Q: What does r2SCAN on HSE06 geometries give for a substitutional platinum impurity at the silicon site in beta-silicon nitride (charge +1, spin 1/2, about Cs symmetry)?
A: The total nitrogen spin population is 0.59 electrons, the total platinum spin population is 0.38 electrons and the total silicon spin population is 0.04 electrons.

Q: What does r2SCAN on HSE06 geometries give for the silicon vacancy in disilicon dinitride oxide (Si2N2O) in Cmc2_1, No. 36 (charge +1, spin 1/2, about C1 symmetry) (remark: the state is in doubt)?
A: The total nitrogen spin population is 0.26 electrons, the total oxygen spin population is 0.76 electrons and the total silicon spin population is -0.02 electrons.

Q: What does DD-PBE0 on HSE06 geometries give for a substitutional nitrogen impurity at the oxygen site neighboring the oxygen vacancy in monoclinic zirconia in P2_1/c, No. 14 (charge 0, spin 1/2, on the O site with 4 Zr at a mean 2.21 Å and the O site with 3 Zr at a mean 2.09 Å, about C1 symmetry)?
A: The total nitrogen spin population is 0.05 electrons, the total oxygen spin population is 0.26 electrons and the total zirconium spin population is 0.69 electrons.